Within HSE06 at r²SCAN's lattice, a N dopant on a C site neighboring an O interstitial in 4H-CSi (4H polytype, charge -1, Cs symmetry, local vibrational mode: the highest of 2 found about its light atoms) (remark: further local modes may be missing) is found to have a mode frequency (harmonic) of 1041 cm⁻¹.
The band of the bend of GeH bonded to three Si (2 modes per cell) at the reacting site before the step BH3(g) + H* → BH2* + H2(g) (at a surface Ge atom next to Si) on (2×1) phase of H-covered Si(001) (2.4 nm² cell) was studied in rev-vdW-DF2, where its intensity-weighted ⟨ν̃_harm⟩ equals 540 cm⁻¹.